optB88-vdW run on NaAuPb (Fmmm), (110) surface plane, 7.3-Å-thick slab finished: WF = 3.60 eV
GLLB-SC run on Ge2SiN4 (Cc) finished: calculated Eg = 3.86 eV
GGA-PBEsol run on Ni2AuAlSb2 (R3m), (11-20) surface plane, 4.2-Å-thick slab finished: mean NN distance = 2.436 Å, geometric slab thickness excluding atomic radii = 2.377 Å, shortest interatomic distance = 2.339 Å
r²SCAN+rVV10 run on C15 ZrMo2 (Fd-3m), neutral Mo vacancy, 24-atom cell, Mo-rich (remark: doubtful: it includes the strain energy of another functional's geometry) finished: formation energy E_f = 3.79 eV
HSEsol run on BiSb3Se2S2Te2, ultrathin sheet (remark: doubtful: it includes the strain energy of another functional's geometry) finished: mixing energy relative to isostructural BiSb3Se4Te2 and BiSb3S4Te2 sheets = 8.631 meV per atom
r²SCAN+D3(BJ) run on CrSiTe3 (R-3), ultrathin sheet, 2-layer-thick film finished: electron affinity χ = 4.54 eV
LAK run on HfGeSi4N8 (Pm) (remark: doubtful) finished: electron band mass = 1.67 m_0
PET-MAD-S 1.6 (machine-learned potential) run on ordered Si0.5Ge0.5 (P1), Ge(Si)⁰ (site 2 of 6), Si-rich environment, 36 atoms per supercell finished: formation energy E_f = 0.00 eV
GGA-PBEsol run on Ga2AlN3 (Imm2), V(Al)⁰, vs. pure elements, 30 atoms/cell finished: formation energy E_f = 9.33 eV
GGA-PBEsol run on WCoB (Pnma), (001) surface, 9.8 Å film finished: WF = 4.29 eV
GGA-PBE run on Pt2Mo-type VNi2 (Immm) finished: enthalpy of formation = -0.25 eV/atom
PET-OMAD-S (machine-learned potential) run on Sc3Ta3AlGaN2 (Amm2) finished: VRH shear modulus G = 72.21 GPa, E_VRH = 184.7 GPa, highest zone-center phonon frequency of the computed cell = 559.7 cm^-1, ΔH_mix relative to Sc3Ta3Al2N2 (Amm2) and Sc3Ta3Ga2N2 (Amm2) = 15.51 meV per atom, Poisson's ratio (Hill) = 0.279, polycrystalline P-wave velocity = 5.190 km s⁻¹
r²SCAN run on ordered Hf0.5Ti0.5O2 (P2_12_12), (010) surface plane, 10.1-Å-thick slab finished: IP = 7.08 eV
GGA-PBE run on Sr2Co2O5 (P4/mmm) (remark: doubtful) finished: density of states within about 0.4 eV of the Fermi energy = 0.549 states/eV per atom, near-EF spin polarization = -83.90 %
optB86b-vdW run on SnSb2S2Te2, neutral Sb vacancy (next to 3 S and 3 Te) in a sheet, under -0.5% of biaxial strain in its plane, 28-atom cell, from the pure elements (remark: doubtful: it includes the strain energy of another functional's geometry) finished: formation energy E_f = 1.08 eV
CHGNet 0.3.0 (machine-learned potential) run on ordered Si0.75Ge0.25 (P-4m2) finished: highest zone-center phonon frequency of the computed cell = 304.6 cm^-1, enthalpy of mixing ΔH_mix with respect to pure Fd-3m germanium and Fd-3m silicon = -20.43 meV per atom
SevenNet-l3i5 (machine-learned potential) run on Sn3PbS4 (Pm-3m) (remark: doubtful: the cell and its end members may not have kept one structure) finished: ΔH_mix relative to PbS (Fm-3m) and SnS (Fm-3m) = 4.398 meV per atom
GGA-PBEsol run on CoFe (P2_1/m) finished: enthalpy of formation = 0.01 eV/atom
LDA run on Ti2NbVO8 (P1), neutral O vacancy (next to 2 Nb and 1 Ti), 36-atom cell (remark: doubtful: the moment doesn't fit the electron count, so bands are partly filled on this k-mesh) finished: total spin moment per cell = 5.476 μB, maximum local spin moment = 1.054 μB
revPBE run on Ba2ZrRuO6 (Fm-3m) finished: magnetic moment = 0.20 μB per atom
B3LYP run on ordered W0.5Mo0.5O3 (P4/nmm), N(O) (next to 1 W), site fraction 1/24 finished: calculated largest energy gap near the Fermi level = 0.524 eV, calculated occupied-unoccupied gap = 0.000 eV, total spin moment per cell = 1 μB, maximum local spin moment = 0.609 μB
LDA run on Ge2Sb2S5 (P-3m1), sheet, 2 layers finished: IP = 5.42 eV
GGA-PBEsol run on SrBiTe2F, Bi(Sr)⁰ in a sheet, vs. pure elements, 20 atoms/cell (remark: doubtful: the k-mesh, or the interpolation on it, may be too coarse) finished: formation energy E_f = 4.92 eV
PBE0@PBE run on MoSTe (Cm) finished: calculated Eg = 1.73 eV